[r2SCAN] LiGdCl₄ (lithium gadolinium chloride) [I4₁/a, no. 88], (112)-oriented surface, top layer Cl, then 2 Cl: local magnetic moment of the topmost Gd atoms = 6.96 μB
[r2SCAN] Sr₂CrReO₆ (strontium chromium rhenium oxide) [Fm3̄m, no. 225], (110)-oriented surface, top layer half a plane of O, then Sr₂CrReO₂: direction-averaged surface stress (tensile positive) = -0.6 N/m